Within PBEsol + Boltzmann transport with a constant relaxation time, YNi2Si2 (I4/mmm) (relaxed using the r2SCAN functional) (remark: the same calculation in r2SCAN missed its lab check on Hall coefficients for a constant mean free path; the mean Hall coefficient's sign depends on the scattering that is assumed) is found to have an ordinary R_H at 295 K (H ∥ a, low-field limit, negative if electron-like) of 1.42 ×10⁻¹⁰ m³/C, a R_H (ordinary, B → 0, B ∥ c, T = 295 K, negative if electron-like) of -1.48 ×10⁻¹⁰ m³/C and an orientationally averaged weak-field ordinary Hall coefficient at 295 K of 0.455 ×10⁻¹⁰ m³/C.
La3Ga (Pm-3m) (relaxed using the r2SCAN functional) was studied in HSE06 + Boltzmann transport with a constant mean free path (remark: the same calculation in r2SCAN missed its lab check; the lattice has imaginary phonons at 295 K in one or more functionals), where its initial slope dρ_H/dB of the ordinary Hall resistivity at 295 K (negative if electron-like) equals -0.840 ×10⁻¹⁰ m³/C.